PBE predicts that Sn₃TeSe₃S₂ (space group R3) has a directionally averaged hole effective mass (harmonic mean) of 0.608 m_0.
LDA predicts that YGaAl₂N₄ (space group C2/m) (ε_[100] = +1%, uniaxial) has a directionally averaged hole effective mass (harmonic mean) of 0.477 m_0, an elastic strain energy of 1.315 meV atom⁻¹ and a uniaxial normal stress (compression negative) of 4.252 GPa.
PBEsol gives TiO₂(B) (biaxial ε∥ = +2.4%, (001) plane) (remark: doubtful) a directionally averaged hole effective mass (harmonic mean) of 4.123 m_0. Measurements on unstrained TiO2 (anatase, I41/amd) find a hole mass of 0.8 m_e.
GLLB-SC gives TiSi₂O₆ (space group C2) (biaxial ε∥ = -1%, (001) plane) a directionally averaged hole effective mass (harmonic mean) of 3.420 m_0.
PBE predicts that PbSb2O6 (space group R3) has a directionally averaged hole effective mass (harmonic mean) of 2.941 m_0, an isotropic shear modulus μ (Hill approximation) of 20.57 GPa, a Hill-averaged Young's modulus of 53.15 GPa, a single-crystal elastic constant C11 of 65.01 GPa and a single-crystal elastic constant C12 of 39.38 GPa.
PBE gives GeSiO4 (space group C2) (remark: doubtful) a directionally averaged hole effective mass (harmonic mean) of 3.572 m_0.
PBE gives CaAl₂HfO₆ (space group R32) a directionally averaged hole effective mass (harmonic mean) of 0.924 m_0.
PBEsol predicts that Ba₂CeSnO₆ (space group P4/mmm) (remark: doubtful) has a directionally averaged hole effective mass (harmonic mean) of 0.891 m_0.